Calculated properties

Compound & Space group & System & Functional & Remark & Result \\
\hline
TaNbN2 & Pmm2 & at a pressure of 5 GPa & revPBE & - & average DOS within approximately ±0.2 eV of the Fermi level 0.056 states/eV per atom \\
Cu2InAlO4 & P-3m1 & on the lattice of Cu2InGaO4 & hybrid DFT (HSE06) & - & computed Eg 1.86 eV \\
GaScO3 & C2/m & - & DFT (PBEsol) & doubtful & mh* (harmonic average over directions) 2.005 m_e \\
MnCoNi6 & P4/mmm & uniaxial strain ∥ [001]: +2% & DFT (PBEsol) & - & average transverse strain -0.703 % \\
GeSnO4 & Cmmm & uniaxial strain ∥ [010]: -1.5% & rigid-ion Morse (force field) & - & lowest optical-branch frequency at the BZ center (negative for an imaginary mode) 174.8 1/cm \\
Cd2SSe & R3m & (0001)-plane biaxial strain: +3% & Stillinger-Weber (force field) & - & strain energy 17.56 meV/atom; ⟨σ∥⟩ (tension positive) 3.437 GPa \\
EuPdRuAs2 & P4/nmm & - & MACE-MPA-0 (machine-learned potential) & without LO-TO splitting & highest-frequency Γ mode without LO–TO splitting 223 1/cm \\
BaLaBi2Sb2 & Cm & - & PET-OMAD-S (machine-learned potential) & without LO-TO splitting & highest-frequency Γ mode without LO–TO splitting 122 1/cm \\
Ga2Al3Sb4As & R3m & - & SCAN & - & computed Eg 0.19 eV \\
GaP & R-3m & +2% biaxial strain in the (11-20) plane, other dimensions held & DFT (PBEsol) & - & lowest optical-branch frequency at the BZ center (negative for an imaginary mode) 73.84 1/cm \\
Ca2H3NO6 & P-62m & - & DFT (LDA) & - & computed Eg 2.78 eV \\
Cs2AgSbI6 & P4/mmm & uniaxial strain ∥ [110]: -2.25% & DFT (PBE) & - & lattice constant a 6.025 Å; lattice parameter c 12.49 Å; density 4.606 g/cm^3; average nearest-neighbour interatomic distance 3.217 Å; shortest Cs–neighbor distance in the first coordination shell 4.024 Å; distance from Cs to its farthest first-shell neighbor 4.369 Å \\
CdSiN2 & P3m1 & at 3 GPa & DFT (PBEsol) & - & atomic volume 11.9 Å³/atom \\
Si clathrate VIII & - & uniaxial strain ∥ [001]: +2.4% & Stillinger-Weber (force field) & - & strain energy 4.200 meV/atom; axial stress under uniaxial loading (tensile positive) 2.479 GPa \\
Au5Bi & R32 & - & PW91 & without LO-TO splitting & highest-frequency Γ mode without LO–TO splitting 139 1/cm \\
Hf4Sn2SiGeO16 & P-4m2 & uniaxial strain ∥ [110]: +0.8% & DFT (PBEsol) & - & atomic volume 12.2 Å³/atom \\